First-principles data

Calculations on the aqueous cleavage of the Si-Ge bond of Si(GeH3)2(OH)-GeH3 (a cluster model of SiGe) by HF2⁻ with NH4⁺ (3 further explicit waters, etchant at 1 mol/L, its parts already together, associative path) with ωB97M-V/SMD//B3LYP-D4 (remark: this method missed its lab check; no saddle was found, so a constrained structure stands in for it) yield an electronic energy change from the isolated reactants to transition state 2 (Si-Ge bond dissociation) of 3.2 kJ mol⁻¹. With r2SCAN+rVV10, we obtain for the reaction O-H* + (O)2Zr(NMe2)2* → (O)3Zr(NMe2)* + HNMe2 (later ligand exchange; following O-H* + Zr(NMe2)4 → O-Zr(NMe2)3* + HNMe2 and then O-H* + O-Zr(NMe2)3* → (O)2Zr(NMe2)2* + HNMe2; the grafted Zr is bonded to three O of the surface) on hydroxylated monoclinic HfO2(001), with 7.6 bridging OH per nm² (1.06 nm² cell) a TS bond length of the new H-N bond of 1.53 Å, a TS bond length of the new Zr-O bond of 2.14 Å, a TS bond length of the scissile O-H bond of 1.09 Å, a TS bond length of the scissile Hf-N bond of 4.47 Å, a TS bond length of the scissile Zr-N bond of 2.23 Å and a lower bound on the magnitude of the unstable-mode frequency at the transition state of 386 1/cm. With DFT-HSE06, we obtain for a defect pair of Sn on the Ga site and an As antisite on the Ga site in gallium arsenide (GaAs) (charge 0, spin 1/2, about Cs symmetry, nucleus: As with 3 As at 2.51 Å, part of the defect and with the most spin) (remark: the isotropic part lacks core polarization; in a test radical the isotropic part was over 25% off the all-electron value) an isotropic hyperfine coupling to arsenic-75 of 1149 MHz and a b(⁷⁵As) (anisotropic hf term, A∥ = a + 2b) of 130 MHz. With PBEsol ΔSCF on r2SCAN+rVV10 geometries, we obtain for a C atom (in CH3AlCl2; bonded to 3 H and Al, and to Ti of the surface) of reacted AlMeCl2 (inserted into a surface bond) on clean C54-TiSi2(001) (adsorbed at an areal density of 0.64/nm²) (remark: its lab check passed, but had no case like this; the thin slab distorts; the surface is metastable, as it has a lower form; other products may be lower) an EB(C 1s) (EF = 0, calibrated to one experimental line) of 284.10 eV. Calculations on CH3NH* dissociation into CH3* and NH* on Pt(111) with r2SCAN+rVV10//rev-vdW-DF2 (remark: not checked against measurements) yield an energy of reaction with all species adsorbed separately of -0.39 eV. Calculations on the band of the antisymmetric Si-O stretch of O bonded to two Si (one mode per cell) at the reacting site after the step O-H* + SiMe3(NMe2) → O-SiMe3* + HNMe2 on OH-terminated Si(111) (one OH per surface Si atom) (computational cell 1.2 nm² in area) with DFT-PBEsol (remark: an idealized termination; the product may have lower forms) yield an average length of the stretching bonds of 1.648 Å. Calculations on gaseous CrO2(NMe2)2 (name: bis(dimethylamido)dioxochromium) with G0W0@ωB97X-D3(BJ)//ωB97X-D3(BJ) (remark: not checked against measurements) yield an electron binding energy of occupied level 19, numbered downward from the highest with degenerate levels taken together of 23.2 eV, an electron binding energy of occupied level 20, numbered downward from the highest with degenerate levels taken together of 27.4 eV, an electron binding energy of occupied level 21, numbered downward from the highest with degenerate levels taken together of 27.6 eV, an electron binding energy of occupied level 22, numbered downward from the highest with degenerate levels taken together of 27.7 eV and an electron binding energy of occupied level 23, numbered downward from the highest with degenerate levels taken together of 28.0 eV. Calculations on diffusion of the interstitial F along the (112)[1-10] symmetric tilt grain boundary in C11b MoSi2 with RPBE (remark: not checked against measurements; some host atoms leave their sites in the lowest form; not relaxed in its magnetic state) yield a defect formation energy at the boundary minus that of the same defect in bulk MoSi2 of -3.01 eV. With PBEsol on HSE06 geometries, we obtain for a defect pair of Sc on the Si site and P on the C site in 4H-SiC (4H polytype, charge +1, spin 1/2, on the quasi-cubic site of C and the quasi-cubic site of Si, about Cs symmetry, nucleus: P with 3 Si at 2.14 to 2.16 Å and 1 Sc at 2.43 Å, part of the defect, 3.32 Å from the atom with the most spin) (remark: the isotropic part lacks core polarization; in a test radical the isotropic part was over 25% off the all-electron value) an isotropic ³¹P hyperfine coupling constant of -4.42 MHz and a ³¹P anisotropic hyperfine coupling constant b (A∥ = a + 2b) of 4.36 MHz. Calculations on the reaction H2O → OH* + H* (dissociative adsorption) on Ni(111) clean surface (slab model with a 0.83 nm² lateral cell) with r2SCAN+rVV10 (remark: not checked against measurements) yield an adsorption energy before reaction (negative if bound) of -0.59 eV and a reaction energy from separated reactants to product of -1.24 eV. Calculations on aqueous [WO(C2O4)(OH)(H2O)2] (octahedral, doublet, ligand bound by 2 carboxyl O; ligand, in any protonation state: oxalate) with B3LYP-D4/C-PCM with 12 explicit outer waters yield a W–O(ligand carboxyl) bond distance (mean) of 2.071 Å, a d_avg(W=O) of 1.720 Å, an average W–O(hydroxide) bond length of 1.959 Å, an average tungsten–water bond length of 2.168 Å, a number of hydrogen bonds accepted from the solute by outer-shell water molecules of 5 and a count of accepted hydrogen bonds from outer-sphere water of 6. Calculations on an In atom (bonded to 6 O; 3.83 Å from the defect) at interstitial H (charge -1; as H on metal; nearest metals Ga at 1.7 Å, Zn at 1.8 Å, Ga at 2.7 Å, Ga at 3.1 Å and In at 3.2 Å) in amorphous In-Ga-Zn oxide (In:Ga:Zn = 2:3:1) with LAK on r2SCAN geometries (remark: such values missed their lab check, which had only other elements; a learned potential made the glass; usually not the lowest form at this charge) yield an indium-115 quadrupolar coupling C_Q of 225 MHz. With PBEsol (partly with r2SCAN force constants) + T-matrix and Boltzmann transport, we obtain for Na on the Ga site in rhombohedral zinc indium gallium oxide (ZnInGaO4) [#160] (ordered host, 1×10²⁰ defects per cm³ in charge state -2, at 300 K, within the RTA, excluding free-carrier scattering) (remark: the same calculation in r2SCAN missed its lab check on dopants that give free carriers; the defect's scattering is probably a little low; the real, disordered material conducts heat much less well) a phonon mean free path ℓ at which the normalised accumulated κ is 50% of 190 nm. With PBE0-D3(BJ)/SMD//B3LYP-D4 with no outer waters, we obtain for the aqueous conversion of [Hf(C3H6NO3)(OH)3(H2O)] (distorted octahedral, singlet, ligand bound by 1 alcohol O and 1 carboxyl O, protonated at amine N) to [Hf(C3H7NO3)(OH)4(H2O)] (octahedral, singlet, ligand bound by 1 carboxyl O, protonated at alcohol O and amine N) (balanced by liquid water; ligand, in any protonation state: L-serinate) (remark: not checked against measurements) a Gibbs energy change under standard-state conditions at 25 °C of 12.6 kJ mol⁻¹. With r2SCAN with HSE06 band edges, we obtain for B on the O site in B-Ta2O5 (Wyckoff position 8f, coordinated by 2 Ta at 1.92 Å on average) a zero-phonon line for hole capture in charge state 0 of 3.97 eV, a Franck-Condon shift dFC for capture of a hole by a center of charge 0 of 0.67 eV, a mean energy of the phonons coupled to hole capture by a centre of charge 0 of 70 meV, a lower bound on the Huang–Rhys factor S for hole capture in charge state 0 of 9.6, a classical energy barrier for hole capture by multiphonon emission at charge 0 of 4.08 eV and an emission FWHM at 300 K for hole capture in charge state 0 of 0.54 eV. Calculations on a defect pair of N on the O site and La on the Hf site in ordered Hf0.5Zr0.5O2 [#7] (polar orthorhombic phase, Hf and Zr in alternate (001) planes, charge +1, spin 1/2, on the O site with 2 Hf and 2 Zr at a mean 2.19 Å, about C1 symmetry, nucleus: O with 2 Hf at 2.03 to 2.21 Å and 1 Zr at 2.13 Å, 2.64 Å from the atom with the most spin) with DD-PBE0 on HSE06 geometries (remark: this charge is never the stable one) yield an isotropic hyperfine parameter a for ¹⁷O of -5.82 MHz, an anisotropic ¹⁷O hyperfine coupling constant b (A∥ = a + 2b) of -4.68 MHz, an e²qQ/h for ¹⁷O of 1.78 MHz and a N↑ − N↓ in the atom's Voronoi cell of 0.028 electrons.